Calculated properties

crystal, space group, system, method, result
monoclinic (VO)2(SeO3)3, "P21/c, No. 14", "neutral Va_Se, Wyckoff position 4e at (0.3, 0.14, 0.46), Se-rich limit", r2SCAN, formation energy before relaxation 8.39 eV; change in total magnetic moment 2 μ_B
CaSn2O5, P-1, "neutral Sn vacancy, site 2i at 0.37 0.74 0.76, Sn-rich", r2SCAN, formation energy before relaxation 11.87 eV; change in total magnetic moment 2 μ_B
cubic AgCr2Te4, "Fd-3m, No. 227", "neutral v_Cr, Cr-rich conditions", r²SCAN+rVV10, formation energy before relaxation 3.00 eV
rhombohedral SnGeTe2, "R3m, No. 160", "neutral v_Ge, Ge-rich conditions", r²SCAN+rVV10, formation energy before relaxation 0.16 eV
triclinic CuPtF6, "P-1, No. 2", "neutral v_Pt, Pt-rich conditions", r2SCAN, formation energy before relaxation 9.66 eV
hexagonal Co3Si, "P63/mmc, No. 194", "neutral v_Si, Si-rich conditions", r2SCAN, formation energy before relaxation 2.49 eV
monoclinic La2ZnRhO6, "P21/c, No. 14", "neutral v_Rh, Rh-rich conditions", r2SCAN, formation energy before relaxation 7.86 eV
hexagonal Hf6NiGa2, "P-62m, No. 189", "neutral v_Ga, Ga-rich conditions", r2SCAN, formation energy before relaxation 3.59 eV